compound; symmetry; system; method; result
SnGeS4; I-4, #82; ε_biax = +1.5% in the (100) plane; PET-OMAD-S (machine-learned potential); minimum optical phonon frequency ω_min at the Γ point (imaginary modes negative) 72.16 cm^-1
aluminium trichloride; R-3, #148; -; DD-RSH-CAM; theoretical E_gap 9.00 eV